Calculations on a Sn(Si)-O(i) pair in alpha-quartz SiO2 in P3221 (charge +1, spin 1/2, about C1 symmetry, nucleus: O with 1 O at 1.32 Å and 1 Sn at 2.20 Å, part of the defect and with the most spin) with r²SCAN on HSE06 geometries (remark: in a test radical the isotropic part was over 25% off the all-electron value) yield a ¹⁷O Fermi contact term of -74.1 MHz and an anisotropic part b of the ¹⁷O hyperfine interaction (A∥ = a_iso + 2b) of -98.1 MHz.